compound; system; method; remark; result
underdense amorphous InGaZnO4 of density 5.24 g/cm³; "metal with a share of the trapped electrons at interstitial H (charge -1; with two electrons trapped on metals)"; HSE06 ΔSCF on r2SCAN geometries; "not checked against measurements; a learned potential made the glass; without the cell's charged background, about 0.2 eV higher per unit of positive charge; some sites may ionize in a larger cell; most sites include a lasting rearrangement of the glass; most sites are probably less stable than at charge +1"; "mean Zn 2p core-level binding-energy shift over 5 Zn sites (relative to the Zn mean in the defect-free film) 0.11 eV; lowest shift in Zn 2p core-electron binding energy (ΔCEBE) among 5 zinc sites, measured from the zinc mean in the defect-free film -0.25 eV; ΔBE(Zn 2p) relative to the Zn mean in the defect-free film (max of 5 Zn sites) 0.63 eV"
monoclinic hafnia; nearest-neighbor H_i–Ta_Hf pair, charge -1, spin 1/2, about C1 symmetry, nucleus: Hf with 7 O at 2.06 to 2.23 Å, 3.95 Å from the atom with the most spin; DD-PBE0 on HSE06 geometries; -; N↑ − N↓ in the atom's Voronoi cell 0.004 electrons
decomposition of SiH3Cl* into SiH2Cl* and H* over Si-terminated C54 TiSi2(111) with CH3CH(CH3)O preadsorbed at 4.4 × 10¹⁴ cm⁻²; slab cell with a surface area of 1.36 nm²; r2SCAN+rVV10//rev-vdW-DF2; "the same calculation in rev-vdW-DF2 missed its lab check on clean surfaces' barriers; the surface itself rearranges; the layer rearranges into a lower form than its reference; an adsorbed state may be short-lived; the layer has a lower arrangement that the search missed; counts from the reactant's rearranged layer; the top may be too high, as its layer is in a higher form than the reactant's; the search may have missed a lower arrangement of the layer"; energy barrier for the surface reaction from the adsorbed initial state 0.43 eV
vacuum-separated Hf0.5Zr0.5O2 (011) slab containing 8 cation layers and constructed from the monoclinic structure (space group P21/c); alternate-plane Hf/Zr ordering, N-for-O substitution at 1 × (2 for 3) per 38 Å² of each face; r2SCAN+rVV10; not checked against measurements; interlayer separation Δz between cation planes 7 and 8 (plane 1 on the higher-vacuum-level side) 1.382 angstrom